Task: estimate the DFT-r2SCAN result for Pt at the Σ5 (310)[001] symmetric tilt grain boundary in fcc Rh (substituting on the most open Rh site, one solute atom per 0.91 nm²) (remark: this method missed its lab check).
Answer: segregation energy from a substitutional site in bulk Rh (negative if bound) -0.19 eV

Task: estimate the DFT-PBEsol result for Mn solute atom at a CSL interface of Rh(111) and Ti(0001) (one solute atom per 1.00 nm², matched at 16:13 surface cells, rotated by 13.9°, Ti strained by 1.6% and 1.6%) (remark: not checked against measurements; an idealized interface, with no sites tried inside the Ti).
Answer: segregation energy from a substitutional site in bulk Rh (negative if bound) (most stable site) 0.06 eV

Task: estimate the DFT-r2SCAN result for platinum at the coincidence-lattice interface of rhodium (111) with the aluminum-terminated (0001) face of α-phase Al2O3 (one solute atom per 0.75 nm², matched at 3:1 surface cells, rotated by 30°, Al2O3 strained by -2.2% and -2.2%) (remark: not checked against measurements; an idealized interface, with no sites tried inside the Al2O3; the cell's two interfaces act on each other across the thin layer; the host has moments that may be an artifact).
Answer: segregation energy from a substitutional site in bulk Rh (negative if bound) (most stable site) 0.02 eV

Q: What does DFT-r2SCAN give for Ge at the Rh/SiO2 coincidence phase boundary, (111) plane of Rh against the O-terminated (0001) plane of α-quartz SiO2 (one solute atom per 0.81 nm², matched at 13:4 surface cells, rotated by 13.9°, SiO2 strained by -1.5% and -1.5%) (remark: not checked against measurements; an idealized interface, with no sites tried inside the SiO2; may depend strongly on the coverage)?
A: The segregation energy from a substitutional site in bulk Rh (negative if bound) (most stable site) is -0.90 eV.

Q: What does DFT-r2SCAN give for Mg at the Rh(111)/TaN(0001) coincidence interface with Ta-terminated WC-type TaN (substituting on the most open Rh site, one solute atom per 1.00 nm², matched at 16:13 surface cells, rotated by 13.9°, TaN strained by 1.5% and 1.5%) (remark: not checked against measurements; an idealized interface, with no sites tried inside the TaN)?
A: The segregation energy from a substitutional site in bulk Rh (negative if bound) is 0.79 eV.

Task: estimate the r2SCAN+rVV10 result for Mn at the coincidence interface of Rh(111) with two sheets of graphene (substituting on the most open Rh site, one solute atom per 0.81 nm², matched at 13:16 surface cells, rotated by 13.9°, graphene strained by -1.6% and -1.6%) (remark: not checked against measurements; an idealized interface, with no sites tried inside the graphene).
Answer: segregation energy from a substitutional site in bulk Rh (negative if bound) -0.25 eV

Task: estimate the DFT-r2SCAN result for the coherent Rh(111)/Ru(0001) interface doped with Cu (one solute atom per 0.75 nm², matched at 1:1 surface cells, rotated by 0°, Ru strained by -0.6% and -0.6%) (remark: not checked against measurements; an idealized interface, with no sites tried inside the Ru).
Answer: segregation energy from a substitutional site in bulk Rh (negative if bound) (most stable site) -0.06 eV

Q: What does DFT-r2SCAN give for Ta at the coincidence interface of Rh(111) with bcc Ta(110) (substituting on the most compressed Rh site, one solute atom per 0.75 nm², matched at 6:5 surface cells, rotated by 19.5°, Ta strained by -0.4% and -2.4%) (remark: not checked against measurements; an idealized interface, with no sites tried inside the Ta)?
A: The segregation energy from a substitutional site in bulk Rh (negative if bound) is 0.15 eV.